First-principles data

Within LAK on r²SCAN geometries, an O atom (neighbours Ga at 1.85 Å (which has 4 O), Ga at 1.86 Å (4 O), Ga at 1.88 Å (4 O); H at 2.22 Å; 2.22 Å from the defect) at interstitial H (charge 0; as H on metal; nearest metals Zn at 1.8 Å, Ga at 2.6 Å, Ga at 2.7 Å, Ga at 2.8 Å and Ga at 2.9 Å) in amorphous Ga-Zn oxide (Ga:Zn = 1:1) (remark: a learned potential made the glass; this form is never the stable one in HSE06) is found to have a net s spin on the atom (in its PAW sphere) of 0.004 electrons and a net p spin on the atom (in its PAW sphere) of 0.060 electrons. Within HSE06 on r²SCAN geometries, an O atom (neighbours Ga at 1.81 Å (which has 3 O), Zn at 1.95 Å (4 O), In at 2.05 Å (5 O); 3.09 Å from the defect) at an O vacancy (charge +1; the missing O was bonded to 1 In, 2 Ga and 1 Zn; nearest metals Ga at 1.8 Å, Zn at 2.1 Å, In at 2.3 Å, Ga at 2.3 Å and Ga at 3.4 Å) in amorphous InGaZnO4 (remark: a learned potential made the glass; it may ionize in a larger cell; this form is never the stable one in HSE06) is found to have a net s spin on the atom (in its PAW sphere) of 0.007 electrons and a net p spin on the atom (in its PAW sphere) of 0.040 electrons. An In atom (neighbours O at 2.10, 2.11, 2.13, 2.26, 2.31 and 2.34 Å; nearest metal Ga at 3.09 Å; 4.88 Å from the defect) at an O vacancy (charge +1; the missing O was bonded to 3 Ga; nearest metals Ga at 1.9 Å, Ga at 2.0 Å, Ga at 2.5 Å, In at 3.2 Å and Ga at 3.3 Å) in amorphous indium gallium oxide with an atomic In:Ga ratio of 1:2 was studied in HSE06 on r²SCAN geometries (remark: a learned potential made the glass; it may ionize in a larger cell; this form is never the stable one in HSE06), where its net s spin on the atom (in its PAW sphere) equals 0.003 electrons, its net p spin on the atom (in its PAW sphere) equals 0.001 electrons and its net d spin on the atom (in its PAW sphere) equals 0.000 electrons. A Zn atom (neighbours O at 1.86, 1.93 and 1.96 Å; nearest metal Ga at 2.52 Å; 2.68 Å from the defect) at an O vacancy holding one H (charge 0; as H on metal; the missing O was bonded to 1 Ga and 3 Zn; nearest metals Ga at 1.7 Å, Zn at 2.2 Å, Zn at 2.3 Å, Zn at 2.7 Å and Zn at 3.3 Å) in amorphous gallium zinc oxide with an atomic Ga:Zn ratio of 1:5 was studied in HSE06 on r²SCAN geometries (remark: a learned potential made the glass; it may ionize in a larger cell; this form is never the stable one in HSE06), where its net s spin on the atom (in its PAW sphere) equals 0.032 electrons, its net p spin on the atom (in its PAW sphere) equals 0.056 electrons and its net d spin on the atom (in its PAW sphere) equals 0.024 electrons. Within HSE06 on r²SCAN geometries, an H atom (neighbours Zn at 1.67 Å (which has 3 O), Zn at 1.73 Å (4 O); nearest O at 2.38 and 2.52 Å) with the most spin in its sphere at interstitial H (charge 0; as H on metal; nearest metals Zn at 1.7 Å, Zn at 1.7 Å, In at 3.0 Å, Ga at 3.3 Å and Zn at 3.7 Å) in amorphous In-Ga-Zn oxide (In:Ga:Zn = 5:1:6) (remark: a learned potential made the glass; the structure isn't a minimum in HSE06; this form is never the stable one in HSE06) is found to have a net s spin on the atom (in its PAW sphere) of 0.176 electrons. An O atom (neighbours In at 2.13 Å (which has 4 O), In at 2.13 Å (5 O), In at 2.30 Å (4 O), In at 2.45 Å (6 O); 2.48 Å from the defect) at an O vacancy (charge +1; the missing O was bonded to 3 In and 1 Zn; nearest metals In at 1.7 Å, Zn at 2.4 Å, In at 2.7 Å, In at 2.9 Å and In at 2.9 Å) in amorphous In-Zn oxide (In:Zn = 5:1) was studied in r2SCAN (remark: a learned potential made the glass; it may ionize in a larger cell; this form is never the stable one in HSE06), where its net s spin on the atom (in its PAW sphere) equals 0.011 electrons and its net p spin on the atom (in its PAW sphere) equals 0.048 electrons. A Ga atom (neighbours O at 1.89, 1.90, 1.92 and 1.92 Å; nearest metal Zn at 2.88 Å; 1.65 Å from the defect) at an O vacancy (charge +1; the missing O was bonded to 1 In, 2 Ga and 1 Zn; nearest metals Ga at 1.7 Å, Zn at 1.9 Å, In at 2.5 Å, Ga at 2.7 Å and Ga at 3.0 Å) in amorphous In-Ga-Zn oxide (In:Ga:Zn = 1:3:6) was studied in r2SCAN (remark: a learned potential made the glass; it may ionize in a larger cell; this form is never the stable one in HSE06), where its net s spin on the atom (in its PAW sphere) equals 0.023 electrons, its net p spin on the atom (in its PAW sphere) equals 0.017 electrons and its net d spin on the atom (in its PAW sphere) equals 0.007 electrons. Within r2SCAN, an O atom (neighbours Ga at 1.84 Å (which has 4 O), Ga at 2.05 Å (6 O), In at 2.16 Å (5 O); 3.23 Å from the defect) at an O vacancy (charge +1; the missing O was bonded to 1 In and 2 Zn; nearest metals In at 2.0 Å, Zn at 2.0 Å, Zn at 2.5 Å, In at 3.4 Å and In at 3.4 Å) in amorphous phase of In-Ga-Zn-O with 1:3:2 cation stoichiometry (remark: a learned potential made the glass; this form is never the stable one in HSE06) is found to have a net s spin on the atom (in its PAW sphere) of 0.004 electrons and a net p spin on the atom (in its PAW sphere) of 0.046 electrons.